DFT results

According to DFT (r2SCAN), the (11-20) surface of BaCaAg2Zn2 (P-3m1) (7.0 Å film) has an electronic DOS in a window of about ±0.2 eV centered on the Fermi energy of 0.620 states/eV per atom. According to hybrid DFT (HSE06), Pt2Cu(001) (No. 63) (9.7 Å thick film) has an electronic DOS in a window of about ±0.2 eV centered on the Fermi energy of 0.523 states/eV per atom. According to AM05, La2CuZnSi2(11-20) (No. 187) (6.2 Å thick film) has an electronic DOS in a window of about ±0.2 eV centered on the Fermi energy of 0.771 states/eV per atom. According to DFT (PBEsol), RuCrP2(010) (No. 26) (12.2 Å thick film) has an electronic DOS in a window of about ±0.2 eV centered on the Fermi energy of 0.965 states/eV per atom. At the TASK level, a slab model of the (0001) surface of lithium metal (ca. 15 Å thick, outermost lithium exchanged for magnesium) shows an electronic DOS in a window of about ±0.2 eV centered on the Fermi energy of 0.427 states/eV per atom. At the r2SCAN+SOC level, the (110) surface of NbW3Mo2 (Imma) (4.0 Å film) shows an electronic DOS in a window of about ±0.2 eV centered on the Fermi energy of 0.924 states/eV per atom. At the SOGGA level, NbNi4P2(001) (No. 136) (8.8 Å thick film) shows an electronic DOS in a window of about ±0.2 eV centered on the Fermi energy of 0.790 states/eV per atom. According to DFT (PBEsol), a slab model of the (111) surface of Ir3Rh (film thickness ~9 Å) (remark: doubtful) has an electronic DOS in a window of about ±0.2 eV centered on the Fermi energy of 1.137 states/eV per atom. According to DFT (PBEsol), HfPd5Cu2(100) (No. 139) (10.0 Å thick film) has an electronic DOS in a window of about ±0.2 eV centered on the Fermi energy of 0.260 states/eV per atom. According to rev-vdW-DF2, La2IrRhB2N2(001) (No. 115) (7.5 Å thick film) has an electronic DOS in a window of about ±0.2 eV centered on the Fermi energy of 0.316 states/eV per atom. According to DFT (r2SCAN), Hf3RuPd2(110) (No. 123) (6.8 Å thick film) has an electronic DOS in a window of about ±0.2 eV centered on the Fermi energy of 0.744 states/eV per atom. At the DFT (LDA) level, Pb2CdSnTe4 (No. 99) shows an electronic DOS in a window of about ±0.2 eV centered on the Fermi energy of 0.124 states/eV per atom. According to r2SCAN+rVV10, Mg2CuNiGe2(010) (No. 72) (6.2 Å thick film) has an electronic DOS in a window of about ±0.2 eV centered on the Fermi energy of 0.634 states/eV per atom. According to DFT (r2SCAN), a slab model of the (101) surface of VPd3Cu2 (film thickness ca. 13 Å, Miller indices {301} referred to the underlying tetragonal lattice) has an electronic DOS in a window of about ±0.2 eV centered on the Fermi energy of 0.699 states/eV per atom. At the DFT (r2SCAN) level, TiAu2Al(110) (No. 123) (8.6 Å thick film) (remark: doubtful) shows an electronic DOS in a window of about ±0.2 eV centered on the Fermi energy of 0.521 states/eV per atom and a spin polarisation near the Fermi level of 41.59 %. At the HISS level, a (100) film of CoPt2Ni (about 9 Å thick ({110} on the underlying tetragonal axes)) shows an electronic DOS in a window of about ±0.2 eV centered on the Fermi energy of 0.260 states/eV per atom, a spin polarisation near the Fermi level of -0.85 % and a largest on-site spin moment of 2.624 Bohr magnetons.